HCoOCl (P63mc), iron atom occupying a cobalt lattice site, 25% Fe doping by PBEsol+SOC → net spin magnetization integrated over the cell 13 μB, maximum spin magnetic moment on a single atom 3.592 μB, max. abs. orbital moment on a single atom 0.152 μB
WAlO4 (Cmmm), lutetium atom occupying a tungsten lattice site, 12.5% Lu doping by HSE → near-Fermi-level density of states (DOS, window half-width ≈ 0.4 eV) 0.033 states/eV per atom
RbKPt2O4 (Amm2), (010) surface, 7.1 Å film by r²SCAN → surface formation energy 0.21 J m⁻²
Y8As3Te4S (R-3m) by PET-OMat-S (machine-learned potential) → ΔHf -1.56 eV/atom
Mg2CdTe3(010) (Cc), thickness t = 6.8 Å by TASK → ionisation energy 5.94 eV
TaMnGe (P-62m), (10-10) surface, 16.7 Å film by r²SCAN → total magnetic moment per atom 0.96 Bohr magnetons per atom
La2GaAl4Si (Amm2) by HSE12s → volume 21.5 Å3/atom
Ba2FeTaO6 (barium iron tantalate) (P4/mmm), neutral missing oxygen atom (next to 1 Fe and 1 Ta), 30-atom simulation cell by r²SCAN (remark: not the ground state) → mean outward displacement of first-shell atoms from the defect site 0.000 Å, max. displacement of host atoms 0.154 Å